First-principles data

HSE06 predicts that an O vacancy plus H close to the interface between orthorhombic-phase Hf0.5Zr0.5O2(100) and amorphous Al2O3 (0.0 Å into the amorphous Al2O3 from interface 1) (remark: one site in one model; a lower structure may be missing; the passivant doesn't stay bonded at the defect; binding against interstitial H probably comes from the glass's unlike sites, not an attraction; its depth differs with its charge; not checked against measurements) has a binding energy (positive if bound) relative to interstitial H 6.5 Å into the orthorhombic Hf0.5Zr0.5O2 (Fermi level at mid-gap of orthorhombic Hf0.5Zr0.5O2) of 0.77 eV.